Calculated properties

When BaCaSe2 [P63/mmc] is calculated with DFT (r2SCAN), the E_form is -2.30 eV/atom.